DFT results

GaAs(110) with full OH coverage of the surface Ga sites and full H coverage of the surface As sites (one per site), reaction O-H* + InMe3 → O-InMe2* + CH4 (first ligand exchange), cell cross-section 1.35 nm² parallel to the surface
functional: HSE06-D3(BJ)//r²SCAN+rVV10
remark: r2SCAN+rVV10 missed its lab check on barriers
energy barrier measured from the adsorbed state: 0.80 eV
ETS − E(separated reactants): -0.33 eV
reverse reaction barrier relative to the adsorbed product state: 1.55 eV

clean Si(001)-2×1, reaction SiH3Cl(g) → SiH2Cl* + H* (dissociative adsorption) at neighbouring atoms of two dimers in one row (bare Ge and bare Ge), 2.36 nm² cell
functional: rev-vdW-DF2//r²SCAN+rVV10
remark: r2SCAN+rVV10 missed its lab check on barriers; a state with two lone dangling bonds may have a lower, spin-polarized form
energy barrier measured from the adsorbed state: 0.61 eV
overall barrier height, largest energy difference between any state and a later, higher one: 0.61 eV

α-cristobalite SiO2(101) with a single-silanol surface concentration of 4.9 × 10¹⁴ cm⁻², reaction O-SnCl3* + H2O → O-SnCl2(OH)* + HCl (co-reactant's ligand exchange; following O-H* + SnCl4 → O-SnCl3* + HCl; the grafted Sn is bonded to one O of the surface), calculated in a cell of 1.63 square nanometers
functional: RPBE//r²SCAN+rVV10
remark: r2SCAN+rVV10 missed its lab check on barriers
reaction barrier with respect to the adsorbed initial state: 0.90 eV
barrier height measured from the separated reactants: 0.25 eV
reverse barrier height measured from the adsorbed product state: 0.19 eV
overall barrier for reaction and desorption, taken as the largest uphill energy difference from any earlier to any later state: 0.90 eV

bare MgO(100), reaction AlMe3 → AlMe2* + Me* (dissociative adsorption), 1.41 nm² cell
functional: rev-vdW-DF2//r²SCAN+rVV10
remark: r2SCAN+rVV10 missed its lab check on barriers
energy barrier measured from the adsorbed state: 2.02 eV
ETS − E(separated reactants): 0.36 eV
ΔE‡_rev: 0.06 eV

hydroxylated monoclinic HfO2(-111), with 2.3 terminal OH and 2.3 bridging OH per nm², reaction O-AlMe2* + H2O → O-AlMe(OH)* + CH4 (co-reactant's ligand exchange; following O-H* + AlMe3 → O-AlMe2* + CH4; the grafted Al is bonded to one O and one OH of the surface), calculated in a cell of 1.31 square nanometers
functional: rev-vdW-DF2//r²SCAN+rVV10
remark: r2SCAN+rVV10 missed its lab check on barriers; a higher saddle may lie on the way; the barrier may be largely the molecule's release from another site
reaction barrier with respect to the adsorbed initial state: 0.94 eV
barrier height measured from the separated reactants: -0.34 eV
reverse barrier height measured from the adsorbed product state: 2.11 eV

H/Si(100)-(2×1) with H-Si-Si-H dimers, etch step (*Si)2(*SiH)SiH + HCl(g) → (*Si)2SiHCl + *SiH2 (HCl breaking the Si-Si dimer bond; biaxially strained by +2%), computational cell spanning 1.23 nm² in the surface plane
functional: rev-vdW-DF2//r²SCAN+rVV10
remark: r2SCAN+rVV10 missed its lab check on barriers
activation energy Ea with respect to the adsorbed reactant state: 1.26 eV
ΔE‡_overall (maximum of Ej − Ei with state j after state i): 1.26 eV

Ge(111) with a monolayer of H (one on each outermost Ge atom), etch step (*Ge)GeHF2 + HCl(g) → *GeH + GeHClF2(g) (HCl breaking the last Ge-Ge back bond), computational cell spanning 1.25 nm² in the surface plane
functional: HSE06-D3(BJ)//r²SCAN+rVV10
remark: r2SCAN+rVV10 missed its lab check on barriers
activation energy Ea with respect to the adsorbed reactant state: 1.70 eV
energy of the transition state with respect to the infinitely separated reactants: 1.41 eV
activation energy of the reverse reaction starting from the adsorbed products: 1.54 eV

clean GaP(110) surface, reaction SbH3(g) → SbH2* + H* (dissociative adsorption; SbH2 goes to the Ga atom and H to the P atom) at two bonded surface atoms (bare Ga and bare P), calculated in a cell of 1.25 square nanometers
functional: RPBE//r²SCAN+rVV10
remark: r2SCAN+rVV10 missed its lab check on barriers
reaction barrier with respect to the adsorbed initial state: 0.98 eV
barrier height measured from the separated reactants: 0.89 eV
barrier ΔE‡ to the back reaction: 1.38 eV

β-phase Si3N4(0001) at coverages of 6.0 NH2 nm⁻² and 6.0 NH nm⁻², reaction Ta-N-H* + Ti(NMe2)4 → Ta-N-Ti(NMe2)3* + HNMe2 (next cycle's ligand exchange; following N-H* + TaCl5 → N-TaCl4* + HCl and then N-TaCl4* + NH3 → N-TaCl3(NH2)* + HCl and then N-TaCl3(NH2)* + NH3 → N-TaCl2(NH2)2* + HCl and then N-TaCl2(NH2)2* + NH3 → N-TaCl(NH2)3* + HCl and then N-TaCl(NH2)3* + NH3 → N-Ta(NH2)4* + HCl; the grafted Ta is bonded to one NH of the surface), calculated in a cell of 1.50 square nanometers
functional: HSE06-D3(BJ)//r²SCAN+rVV10 with a ωB97M-V cluster correction
remark: r2SCAN+rVV10 missed its lab check on barriers; a lower path may exist; other bonds change too
Ea from the initial state of the path: 0.76 eV
barrier height measured from the separated reactants: -0.55 eV
reverse barrier height measured from the adsorbed product state: 0.68 eV
overall barrier for reaction and desorption, taken as the largest uphill energy difference from any earlier to any later state: 0.86 eV

TiN(111) terminated by a full NH layer at the next N lattice sites, reaction N-TiCl3* + H → N-TiCl2* + HCl (ligand's removal by a hydrogen atom; following N-H* + TiCl4 → N-TiCl3* + HCl; the grafted Ti is bonded to one N and two NH of the surface), cell cross-section 0.93 nm² parallel to the surface
functional: RPBE//r²SCAN+rVV10
remark: not checked against measurements
energy barrier measured from the adsorbed state: -0.01 eV
ETS − E(separated reactants): 0.08 eV
reverse reaction barrier relative to the adsorbed product state: 2.25 eV
energetic span of the reaction path, desorption included (largest rise from any state to a later one): 0.11 eV

amorphous Si2N2O with 1.7 NH2, 3.4 OH and 3.4 NH per nm², etch step (*NH)(*O)SiF2 + HF(g) + NH3(g) → (*NH)SiF3 + *OH + NH3(g) (HF breaking the Si-O back bond, with NH3 as the proton's relay; once the site has reacted with 1 HF), at the Si that starts bonded to F at 1.58, F at 1.60, O at 1.62 and N at 1.68 Å, whose 1.62 Å bond breaks, 1.18 nm² cell
functional: RPBE//r²SCAN+rVV10
remark: r2SCAN+rVV10 missed its lab check on barriers; a higher saddle may lie on the way; a proton is already shared or passed in the adsorbed state; its edge-sharing tetrahedra may be unusually reactive; one patch of a glass that a learned potential made; one site of one small amorphous model; the surface is metastable, as it has a lower form
activation energy Ea with respect to the adsorbed reactant state: 2.10 eV

fluorinated β-Ga2O3(010), with 11.6 F per nm², ligand transfer F* + CH3OH → OCH3* + HF, which hands OCH3 to a top Ga atom (originally bonded to 3 F and 2 O), 1.37 nm² cell
functional: ωB97M-V//r²SCAN+rVV10
remark: r2SCAN+rVV10 missed its lab check on barriers; the surface is metastable, as it has a lower form
energy barrier from the adsorbed state: 1.16 eV
ETS − E_separated reactants: -0.61 eV
activation energy of the reverse reaction, measured from the adsorbed products: 0.75 eV
effective barrier including desorption, defined as the largest rise from any state to a later state: 1.55 eV